Simulation summary

Q: What does Boltzmann equation in PET-OMat, on a structure that the potential relaxed and DFT didn't give for EuTa<sub>2</sub>WS<sub>6</sub> (Amm2, No. 38) (temperature: 300)?
A: The relative contribution of four-phonon processes to the scattering of heat-carrying modes at 300 K, from the Boltzmann transport equation with a machine-learned potential is 8.4 %, the Λ<sub>50</sub> at 300 K (phonon BTE, MLIP) is 51.6 nm, the phonon thermal conductivity along a at 300 K from the BTE with MLIP force constants is 1.99 W/(m·K), the κ<sub>L</sub> along b at 300 K (BTE, MLIP) is 10.12 W/(m·K) and the κ<sub>L</sub>,c(300 K) from MLIP + phonon BTE is 11.46 W/(m·K).

Task: estimate the r²SCAN+rVV10 result for B<sub>8</sub>AsP (R3m, No. 160).
Answer: net spin moment 0.00 μB per atom

Q: What does r2SCAN give for Ag4AsPS6 (Cm)?
A: The volume per atom is 21.7 Å³ per atom.

Task: estimate the r²SCAN+rVV10 result for the (100) surface of Zn4TeSe3 (P-43m).
Answer: surface energy γ 0.65 J/m^2

Task: estimate the HSE06 result for Si16BC14N (Pmm2).
Answer: calculated E<sub>gap</sub> 1.27 eV

Q: What does r2SCAN give for OsRh<sub>3</sub>Be<sub>16</sub>Al<sub>4</sub> (P3m1, No. 156)?
A: The net spin moment is 0.00 μB per atom.

Task: estimate the ensemble Monte Carlo (on r²SCAN's valleys corrected by HSE06) result for Zn<sub>3</sub>Be<sub>2</sub>S<sub>5</sub> (I-4m2, No. 119) (bands: hse06, direction: fastest, kelvin: 300, field: 100, length: 50).
Answer: electron peak velocity v<sub>peak</sub> 1.54 10⁷ cm/s, field E at which electron v<sub>d</sub> reaches 90% of v<sub>max</sub> 150 kV/cm, electron drift velocity reduction from E<sub>peak</sub> to 2E_peak 16 %, electron drift velocity v<sub>d</sub> at E = 100 kV/cm 1.15 10⁷ cm/s, average energy per electron in an electric field of 100 kV/cm 0.076 eV and mean electron velocity over the first 50 nm of travel (E = 100 kV/cm) 1.07 10⁷ cm/s

Task: estimate the r²SCAN+rVV10 result for Zn₄KAs₃ (R-3m).
Answer: net spin moment 0.00 μB per atom